Simulation summary

amorphous SiO2 with 4.1 OH per 100 Å² of surface, reaction [C2H3O2]* + Ru(acac)2(CO)2 → [C2H3O2]Ru(acac)2(CO)* + CO (Ru(acac)2(CO)2 = bis(acetylacetonato)dicarbonylruthenium) at a full inhibitor layer of acetic acid (bound by AcOH + OH* → C2H3O2* + H2O; 3.4 per nm²), surface cell area 1.45 nm² by rev-vdW-DF2//r²SCAN+rVV10 (remark: not checked against measurements; an unconfirmed saddle; crowded by its periodic images; one patch of a glass that a learned potential made; the slab has a lower form) => activation barrier (from the adsorbed state) 2.33 eV
Si(110) with each top-layer Si atom bearing one H, reaction Si-H* + HfCl4 → Si-HfCl3* + HCl (ligand exchange on a hydrogen-ended surface), 1.25 nm² supercell by RPBE//r²SCAN+rVV10 (remark: not checked against measurements) => activation barrier (from the adsorbed state) 2.39 eV, transition-state energy (relative to the separated reactants) 2.65 eV, reverse barrier (from the adsorbed products) 0.57 eV, overall barrier (largest rise from any state to a later one, desorption included) 2.65 eV